Calculated properties

| Formula | System | Method | Remark | Quadrupole coupling C_Q of ¹¹⁵In [MHz] | Field-gradient asymmetry η |
|---|---|---|---|---|---|
| InGaZnO$_{4}$ in the amorphous phase | In atom (neighbours O at 2.07, 2.12, 2.15 and 2.28 Å; H at 1.89 Å; nearest metal Ga at 3.14 Å; 1.89 Å from the defect) at interstitial H (charge -1; as H on metal; nearest metals In at 1.9 Å, In at 2.0 Å, Ga at 3.2 Å, Ga at 3.3 Å and Ga at 3.4 Å) | HSE06 on r²SCAN geometries | such values missed their lab check, which had only other elements; a learned potential made the glass; usually not the lowest form at this charge; includes a lasting rearrangement of the glass; the sign means little, as η is near 1 | -179 | 0.94 |